DFT results

When the reaction O-H* + Ru(tmm)(CO)3 → O-Ru(CO)3(tmm·H)* (Ru(tmm)(CO)3 = tricarbonyl(trimethylenemethane)ruthenium) at a full inhibitor layer of trimethoxy(propyl)silane (bound by Si(nPr)(OMe)3 + H* → SiC5H13O2* + CH4O; 1.6 per nm²) on amorphous Ta2O5 with 4.7 OH per nm² (1.27 nm² cell) is calculated with r²SCAN+rVV10 (remark: an unconfirmed saddle; one patch of a glass that a learned potential made; the slab has a lower form), the H–C distance between the reacting atoms in the transition state is 2.35 angstrom, the Ru–O distance between the reacting atoms in the transition state is 2.27 angstrom, the O–H distance between the reacting atoms in the transition state is 0.98 angstrom and the Ru–C distance between the reacting atoms in the transition state is 3.57 angstrom.
When the reaction Si-O + NH3 → Si-NH2 + H-O of one molecule with one Si-O bond in ordinary-density a-SiO$_{2}$ constructed with a bond-switching algorithm (breaking one 1.63 Å bond, chosen for its low saddle-point energy, between an attacked Si with 4 O ligands and a leaving O linking 2 Si at an angle of 133°) is calculated with transition-state theory on r²SCAN+rVV10 (remark: not checked against measurements; the glass is a bond-switching model; other bonds change too; may be several orders of magnitude too high; includes the molecule's move from another atom, where it may react more easily; no tunnelling or back reaction), the intrinsic rate constant at 25 °C with the molecule in place at the bond (log10 of the value in s⁻¹) is -4.6.
When an interstitial O2 molecule in amorphous InGaZnO4 of low density (5.53 g/cm³) (charge -1, as a superoxide ion, with O bonded to Zn at 2.10 Å, and O bonded to Zn at 2.05 Å) is calculated with DFT-r2SCAN (remark: a learned potential made the glass), the internuclear separation of the bonded O–O pair is 1.330 angstrom, the wavenumber of the highest harmonic normal mode of the defect in a frozen host is 1181 cm^-1 and the average partial charge of that oxygen from Bader analysis is -0.38 e.
We ran PBE0-D3(BJ)//ωB97X-D3(BJ) on the gas-phase dissociative ionization e⁻ + SeMe(NCO) → SeMe⁺ + NCO + 2 e⁻ (remark: not checked against measurements) and found that its thermochemical threshold at 0 K is 11.44 eV.
We ran ωB97M-V//r²SCAN+rVV10 on the reaction O-[C2H6ClSi]* + MoO2Cl2 → O-MoO2Cl* + [C2H6ClSi]Cl at a full inhibitor layer of dichlorodimethylsilane (bound by SiMe2Cl2 + H* → SiC2H6Cl* + HCl; 3.6 per nm²) on amorphous Al$_{2}$O$_{3}$ with 7.2 OH/nm² (1.11 nm² surface unit cell) (remark: not checked against measurements; one patch of a glass that a learned potential made; the slab has a lower form) and found that its ΔE‡ relative to the separated reactants is 1.47 eV, its activation barrier from the adsorbed state is 1.94 eV, its reaction energy from the separated reactants to the adsorbed products is 0.94 eV and its reaction energy from the separated reactants to the separated products is 0.06 eV.
When WOCl4 adsorbed on clean (100) surface of TiN (lateral cell area 1.16 nm², under 10 Pa of gas) is calculated with transition-state theory on rev-vdW-DF2//r²SCAN+rVV10 (remark: not checked against measurements), the log10 of the equilibrium site occupancy (fraction of sites) by the intact molecule at 250 °C, neglecting reactions is 0.0.
When an unsupported 8-cation-layer HfO$_{2}$ (110) slab cleaved from the monoclinic P21/c phase (double-sided HF adsorption, 3 per side per 38 Å² cell) is calculated with one-shot HSE06 on r²SCAN+rVV10 orbitals and geometries (remark: not checked against measurements), the γ$_{surf}$ (mean of both faces, relative to the crystal and free HF at 0 K) is -0.86 J/m2, the formation energy relative to monoclinic P21/c bulk and gas-phase HF at 0 K is -254.1 meV per cation and the E$_{ads}$ per HF on the clean slab (negative if exothermic) is -1.872 eV.
When polar orthorhombic (Pca21) ZrO2 with Ba on 3.12% of the cation sites and compensating vacancies on 1.56% of the O sites ((111) film at +1% biaxial strain, one quasi-random Zr31BaO63 cell, single domain, axis 1 the long one and 3 along the polarization as counted from fluorite) is calculated with r²SCAN+rVV10, the clamped-ion piezoelectric coefficient e33 is 0.61 C m⁻², the internal-relaxation part of the piezoelectric stress coefficient e33 is -2.11 C m⁻² and the clamped-ion elastic stiffness C33 is 400 GPa.